crystal	space group	case	method	¹³C isotropic hyperfine parameter a_iso [MHz]	¹³C anisotropic hyperfine parameter b (A∥ = a + 2b) [MHz]	Voronoi atomic spin population ρ [electrons]
4H-SiC	P63mc, no. 186	Ni_Si, 4H polytype, charge 0, spin 1, on the hexagonal site of Si, about Cs symmetry, nucleus: C with 4 Si at 1.88 to 1.89 Å, 4.74 Å from the atom with the most spin, mean of 2 alike	PBEsol on HSE06 geometries	5.01	1.35	0.024